{"compound": "sodium metaniobate (NaNbO3)", "space_group": "Pm-3m, #221", "system": "at 2 GPa", "method": "r²SCAN+D3(BJ)", "remark": "doubtful", "mean electron mass [m_e]": 0.42}
{"compound": "VTaGe", "space_group": "I4/mmm", "method": "PBEsol+DMFT", "largest lasting moment of a d shell in the paramagnet [μB]": 0.934, "largest instantaneous moment of a d shell [μB]": 2.130, "mass enhancement of the quasiparticles": 1.859}